formula	case	method	remark	result
amorphous In-Ga-Zn-O (In:Ga:Zn = 3:1:1)	In atom (bonded to 4 O and 1 H; to 5 O without the defect; 2.02 Å from the defect) at an O vacancy holding two H (charge +2; as one H on metal and a hydroxyl; the missing O was bonded to 2 In and 1 Ga; nearest metals Ga at 1.7 Å, In at 2.3 Å, In at 2.9 Å, In at 3.3 Å and Zn at 3.4 Å)	LAK on r2SCAN geometries	such values missed their lab check, which had only other elements; a learned potential made the glass; includes a lasting rearrangement of the glass	indium-115 quadrupolar coupling C_Q -312 MHz
a-In-Zn-O (cation ratio In:Zn = 1:5)	In atom (bonded to 5 O at 2.08 to 2.28 Å), sample 5, generated by quenching, no defect introduced	HSE06 on r2SCAN geometries	such values missed their lab check, which had only other elements; a learned potential made the glass	indium-115 quadrupolar coupling C_Q 353 MHz
a-In-Zn-O (cation ratio In:Zn = 1:1)	In atom (bonded to 5 O and 1 H; to 5 O without the defect; 1.85 Å from the defect) at interstitial H (charge -1; as H on metal; nearest metals In at 1.8 Å, In at 1.9 Å, Zn at 2.9 Å, Zn at 3.0 Å and Zn at 3.2 Å)	HSE06 on r2SCAN geometries	such values missed their lab check, which had only other elements; a learned potential made the glass; usually not the lowest form at this charge	indium-115 quadrupolar coupling C_Q 211 MHz
amorphous In-Ga-Zn oxide (In:Ga:Zn = 10:1:1)	In atom (bonded to 6 O; 3.16 Å from the defect) at interstitial H (charge -1; as a hydroxyl; nearest metals Ga at 2.4 Å, In at 2.6 Å, In at 2.7 Å, In at 2.7 Å and In at 3.2 Å)	LAK on r2SCAN geometries	such values missed their lab check, which had only other elements; a learned potential made the glass; metals trap two of the electrons, and in HSE06 such forms are almost never as stable as charge +1; includes a lasting rearrangement of the glass	indium-115 quadrupolar coupling C_Q -135 MHz
amorphous In-Ga oxide (In:Ga = 3:1)	In atom (bonded to 5 O at 2.02 to 2.24 Å), defect-free, quenched sample 6	HSE06 on r2SCAN geometries	such values missed their lab check, which had only other elements; a learned potential made the glass	indium-115 quadrupolar coupling C_Q 322 MHz
amorphous In-Ga-Zn-O (In:Ga:Zn = 3:1:2)	In atom (bonded to 6 O; 3.90 Å from the defect) at an O vacancy holding one H (charge +1; as H on metal; the missing O was bonded to 3 In and 1 Ga; nearest metals Ga at 1.9 Å, In at 2.2 Å, In at 2.3 Å, In at 2.7 Å and Zn at 3.0 Å)	DFT-r2SCAN	such values missed their lab check, which had only other elements; a learned potential made the glass	indium-115 quadrupolar coupling C_Q -309 MHz; asymmetry parameter of the nuclear quadrupole interaction 0.50
am-In₂O₃	In atom (bonded to 5 O; 2.58 Å from the defect) at interstitial H (charge -1; as a hydroxyl; nearest metals In at 2.5 Å, In at 2.6 Å, In at 2.6 Å, In at 2.7 Å and In at 3.0 Å)	LAK on r2SCAN geometries	such values missed their lab check, which had only other elements; a learned potential made the glass; it may ionize in a larger cell; metals trap two of the electrons, and in HSE06 such forms are almost never as stable as charge +1; includes a lasting rearrangement of the glass	indium-115 quadrupolar coupling C_Q 191 MHz
amorphous In-Ga-Zn-O (In:Ga:Zn = 2:3:1)	In atom (bonded to 6 O; 2.65 Å from the defect) at interstitial H (charge -1; as a hydroxyl; nearest metals Zn at 2.3 Å, Ga at 2.5 Å, In at 2.7 Å, In at 3.0 Å and Ga at 3.1 Å)	DFT-r2SCAN	such values missed their lab check, which had only other elements; a learned potential made the glass; it may ionize in a larger cell; metals trap two of the electrons, and in HSE06 such forms are almost never as stable as charge +1; includes a lasting rearrangement of the glass	indium-115 quadrupolar coupling C_Q 152 MHz; asymmetry parameter of the nuclear quadrupole interaction 0.86
a-In-Zn-O (cation ratio In:Zn = 2:1)	In atom (bonded to 6 O at 2.09 to 2.30 Å), sample 6, generated by quenching, no defect introduced	HSE06 on r2SCAN geometries	such values missed their lab check, which had only other elements; a learned potential made the glass	indium-115 quadrupolar coupling C_Q -144 MHz
amorphous In-Ga-Zn-O (In:Ga:Zn = 2:1:3)	In atom (bonded to 6 O; to 5 O without the defect; 3.88 Å from the defect) at interstitial H (charge -1; as H on metal; nearest metals Zn at 1.7 Å, Zn at 1.7 Å, Zn at 2.5 Å, Zn at 2.7 Å and In at 3.0 Å)	DFT-r2SCAN	such values missed their lab check, which had only other elements; a learned potential made the glass; usually not the lowest form at this charge; includes a lasting rearrangement of the glass; the sign means little, as η is near 1	indium-115 quadrupolar coupling C_Q -158 MHz; asymmetry parameter of the nuclear quadrupole interaction 0.98
a-In-Zn-O (cation ratio In:Zn = 5:1)	In atom (bonded to 5 O at 2.06 to 2.21 Å) (the higher in coupling of 2 such), sample 6, generated by quenching, no defect introduced	HSE06 on r2SCAN geometries	such values missed their lab check, which had only other elements; a learned potential made the glass	indium-115 quadrupolar coupling C_Q 352 MHz
amorphous In-Ga-Zn-O (In:Ga:Zn = 4:1:1)	In atom (bonded to 5 O; 3.63 Å from the defect) at an O vacancy with one H 4.1 Å away (charge -1; as H on metal; the missing O was bonded to 3 In and 1 Ga; the metals nearest to the vacant site are In at 1.6 Å, In at 1.7 Å, In at 2.5 Å, In at 3.3 Å and In at 3.4 Å)	LAK on r2SCAN geometries	such values missed their lab check, which had only other elements; a learned potential made the glass; it may ionize in a larger cell; metals trap two of the electrons, and in HSE06 such forms are almost never as stable as charge +1	indium-115 quadrupolar coupling C_Q -178 MHz